Simulation summary

[r²SCAN on r²SCAN+rVV10 geometries] α-cristobalite SiO2 (101) with silanol number αOH = 4.9 nm⁻² (single silanols), adsorbed product of the step O-Hf(C5H5)(NMe2)2* + H2S → O-Hf(C5H5)(NMe2)(SH)* + HNMe2 (earlier: HfCp(NMe2)3 binds at O-H and loses NMe2 as HNMe2), 0.61 nm⁻² coverage (remark: the product may have lower forms): change in the vacuum energy level from the adsorbate-free to the adsorbate-covered surface = -0.43 eV